Simulation summary

α-cristobalite SiO2(101) with 4.9 single silanols per nm², band of the O-H stretch of hydrogen-bonded OH bonded to Si (2 modes per cell) at the reacting site after the step Hf-O-H* + SiH(NMe2)3 → Hf-O-SiH(NMe2)2* + HNMe2 (earlier: HfCl4 binds at O-H and loses Cl as HCl, then H2O replaces the grafted group's Cl with OH, releasing HCl (three times)), 1.6 nm² cell by rev-vdW-DF2 (remark: the product may have lower forms) → average length of the stretching bonds 1.003 angstrom